Calculated properties

transition-state theory on rev-vdW-DF2//r2SCAN+rVV10 predicts that tris(cyclopentadienyl)lanthanum adsorbed on a full inhibitor layer of butanethiol (bound by BuSH → C4H9S* + ½ H2; 6.1 per nm²), less one molecule per cell, on clean (110) surface of tungsten (slab cell with a surface area of 1.48 nm²) (remark: not checked against measurements; the reference layer relaxed to a lower form; with estimated vibrations) has an Ea(molecular desorption, 250 °C) in the Arrhenius rate law of 0.58 eV, a log10 of the rate constant for non-dissociative desorption in s⁻¹ at 150 °C of 10.6, a log10 of the rate constant for non-dissociative desorption in s⁻¹ at 250 °C of 11.9 and a log10 of the rate constant for non-dissociative desorption in s⁻¹ at 350 °C of 12.8. transition-state theory on optB88-vdW//r2SCAN+rVV10 gives dimethylbis(methylcyclopentadienyl)hafnium adsorbed on a full inhibitor layer of acetylacetone (enol) (bound by Hacac + OH* → C5H7O2* + H2O; 3.3 per nm²), less one molecule per cell, on amorphous HfO2 with 6.7 OH per 100 Å² of surface (slab cell with a surface area of 1.19 nm²) (remark: not checked against measurements; one patch of a glass that a learned potential made; with estimated vibrations) an Ea(molecular desorption, 250 °C) in the Arrhenius rate law of 0.83 eV, a log10 of the rate constant for non-dissociative desorption in s⁻¹ at 150 °C of 8.4, a log10 of the rate constant for non-dissociative desorption in s⁻¹ at 250 °C of 10.3 and a log10 of the rate constant for non-dissociative desorption in s⁻¹ at 350 °C of 11.6. transition-state theory on optB88-vdW//r2SCAN+rVV10 predicts that bis(acetylacetonato)dicarbonylruthenium adsorbed on a full inhibitor layer of bis(dimethylamino)dimethylsilane (bound by SiMe2(NMe2)2 → SiC4H12N* + C2H6N*; 1.1 per nm²) on clean (100)-oriented TiN surface (slab cell with a surface area of 1.78 nm²) (remark: not checked against measurements; with estimated vibrations) has an Ea(molecular desorption, 250 °C) in the Arrhenius rate law of 1.34 eV, a log10 of the rate constant for non-dissociative desorption in s⁻¹ at 150 °C of 6.1, a log10 of the rate constant for non-dissociative desorption in s⁻¹ at 250 °C of 9.2 and a log10 of the rate constant for non-dissociative desorption in s⁻¹ at 350 °C of 11.3. transition-state theory on r2SCAN+rVV10 gives bis(cyclopentadienyl)nickel adsorbed on a full inhibitor layer of aniline (bound by aniline → C6H6N* + ½ H2; 5.4 per nm²), less one molecule per cell, on clean (111) surface of copper (slab cell with a surface area of 1.48 nm²) (remark: not checked against measurements; with estimated vibrations) an Ea(molecular desorption, 250 °C) in the Arrhenius rate law of 0.45 eV, a log10 of the frequency factor for molecular desorption in s⁻¹ at 250 °C of 16.7, a log10 of the rate constant for non-dissociative desorption in s⁻¹ at 150 °C of 11.3, a log10 of the rate constant for non-dissociative desorption in s⁻¹ at 250 °C of 12.4 and a log10 of the rate constant for non-dissociative desorption in s⁻¹ at 350 °C of 13.1. transition-state theory on r2SCAN+rVV10 gives H2 adsorbed on amorphous SiO2 with 4.1 OH per nm², carrying the product of O-H* + Ru(EtCp)(NC4H4) → O-Ru(EtCp)* + pyrrole (1.45 nm² cell) (remark: not checked against measurements; one patch of a glass that a learned potential made; the precursor's own reaction is doubtful; the slab has a lower form) an Ea(molecular desorption, 250 °C) in the Arrhenius rate law of 0.36 eV, a log10 of the frequency factor for molecular desorption in s⁻¹ at 250 °C of 15.2, a log10 of the rate constant for non-dissociative desorption in s⁻¹ at 150 °C of 10.9, a log10 of the rate constant for non-dissociative desorption in s⁻¹ at 250 °C of 11.7, a log10 of the rate constant for non-dissociative desorption in s⁻¹ at 350 °C of 12.3 and a log10 of the rate constant for non-dissociative desorption in s⁻¹ at 450 °C of 12.7. transition-state theory on r2SCAN+rVV10 gives bis(acetylacetonato)dioxomolybdenum adsorbed on a full inhibitor layer of (dimethylamino)trimethylsilane (bound by SiMe3(NMe2) + H* → SiC3H9* + C2H7N; 2.7 per nm²), less one molecule per cell, on amorphous Al2O3 with 7.2 OH per 100 Å² of surface (slab cell with a surface area of 1.11 nm²) (remark: not checked against measurements; crowded by its periodic images; one patch of a glass that a learned potential made; the slab has a lower form; with estimated vibrations) an Ea(molecular desorption, 250 °C) in the Arrhenius rate law of 1.52 eV, a log10 of the frequency factor for molecular desorption in s⁻¹ at 250 °C of 20.7, a log10 of the rate constant for non-dissociative desorption in s⁻¹ at 150 °C of 2.6, a log10 of the rate constant for non-dissociative desorption in s⁻¹ at 250 °C of 6.1 and a log10 of the rate constant for non-dissociative desorption in s⁻¹ at 350 °C of 8.4. transition-state theory on r2SCAN+rVV10 predicts that (dimethylamino)trimethylsilane adsorbed on bare β-Mo2N(001) (slab cell with a surface area of 1.44 nm²) (remark: not checked against measurements; r2SCAN+rVV10's magnetism here may be an artefact; the slab has a lower form) has an Ea(molecular desorption, 250 °C) in the Arrhenius rate law of 1.56 eV, a log10 of the frequency factor for molecular desorption in s⁻¹ at 250 °C of 19.7, a log10 of the rate constant for non-dissociative desorption in s⁻¹ at 150 °C of 1.1, a log10 of the rate constant for non-dissociative desorption in s⁻¹ at 250 °C of 4.7, a log10 of the rate constant for non-dissociative desorption in s⁻¹ at 350 °C of 7.1 and a log10 of the rate constant for non-dissociative desorption in s⁻¹ at 450 °C of 8.8. transition-state theory on HSE06-D3(BJ)//r2SCAN+rVV10 predicts that trimethoxy(propyl)silane adsorbed on wurtzite CoO(0001) with 5.7 bridging OH per nm² (a model of native cobalt oxide) (slab cell with a surface area of 1.40 nm²) (remark: not checked against measurements; includes a rearrangement of the surface) has an Ea(molecular desorption, 250 °C) in the Arrhenius rate law of 1.37 eV, a log10 of the rate constant for non-dissociative desorption in s⁻¹ at 150 °C of 6.2, a log10 of the rate constant for non-dissociative desorption in s⁻¹ at 250 °C of 9.4, a log10 of the rate constant for non-dissociative desorption in s⁻¹ at 350 °C of 11.5 and a log10 of the rate constant for non-dissociative desorption in s⁻¹ at 450 °C of 13.0.